First-principles data

1. C$_{10}$H$_{12}$CdN$_2$O$_8$S$_2$ (#14): r2SCAN+rVV10 EFG V$_{zz}$ (N) -7.03 ×10²¹ V/m², nitrogen electric field gradient (EFG) asymmetry parameter 0.20, abs(C$_Q$) for N 3.47 MHz, highest ν$_{NQR}$(N) 2.78 MHz, EFG V$_{zz}$ (Cd) 8.66 ×10²¹ V/m², cadmium electric field gradient (EFG) asymmetry parameter 0.72
2. V$_2$NiGe (#123): r²SCAN cell volume per atom 12.8 Å^3/atom
3. Ti$_3$CoNi$_2$ (#123): r²SCAN PDOS(E$_F$) of titanium 3d orbitals per eV per atom of Ti 1.02, PDOS(E$_F$) of cobalt 3d orbitals per eV per atom of Co 0.24, PDOS(E$_F$) of nickel 3d orbitals per eV per atom of Ni 0.54
4. C$_{12}$H$_{12}$ClN$_3$O$_5$ (#2): r2SCAN+rVV10 shifted to the HSE06 gap long-wavelength index of refraction 1.88, high-frequency dielectric constant 3.55, n(589 nm) 2.07, long-wavelength refractive-index anisotropy 0.766, birefringence at a wavelength of 589 nm 1.146, photon energy hν at the 1 per micron onset of direct absorption 2.83 eV
5. Y$_4$ScRh$_5$ (#123): r²SCAN (remark: metallic, and in good metals electrons carry most of the heat) B/G 3.21, v$_l$ 4.68 km s⁻¹, transverse acoustic velocity 2.20 km s⁻¹, mean sound velocity v$_m$ 2.47 km s⁻¹, Θ$_D$ 275 K, minimum lattice thermal conductivity 0.70 W/(m K)
6. RbI2Br4 (Fddd): r2SCAN+rVV10 wavelength of the dip in reflectivity 520 nm, dip reflectivity R$_{dip}$ 12 %
7. Ti$_6$NiRh$_5$ (#71): r²SCAN (ρλ)_max (worst transport axis) 15.7 ×10⁻¹⁶ Ω m²
8. Nb2V4W5 (P-1): r²SCAN average Nb Bader charge 0.30 e, average V Bader charge 0.55 e, average W Bader charge -0.56 e
9. Ca$_2$NiIr$_3$As$_4$ (#115): r²SCAN total DOS at the Fermi energy calculated with SOC 0.41 per eV per atom
10. manganese thiophosphate (MnPS$_3$) (#12): r2SCAN+rVV10 shifted to the HSE06 gap photon energy hν at the 1 per micron onset of direct absorption 3.05 eV, calculated absorption onset energy minus bandgap 0.12 eV, photon energy hν at the 10 per micron onset of direct absorption 3.67 eV, direct absorption coefficient at 589 nm 0.00 per μm, theoretical maximum power conversion efficiency of a 0.5 μm thick solar cell from direct absorption 3.9 %
11. Y4AlTeSe2 (P2/m): r2SCAN+rVV10 optical reflectivity R at 450 nm 31 %, optical reflectivity R at 550 nm 36 %, optical reflectivity R at 633 nm 41 %, optical reflectivity R at 650 nm 42 %
12. Au$_2$HfTe$_3$ (#12): r2SCAN+rVV10 elastic constant C$_{11}$ 105 GPa, elastic constant C$_{12}$ 33.9 GPa, elastic constant C$_{13}$ 26.4 GPa, elastic constant C$_{22}$ 89.0 GPa, elastic constant C$_{23}$ 37.4 GPa, elastic constant C$_{33}$ 77.0 GPa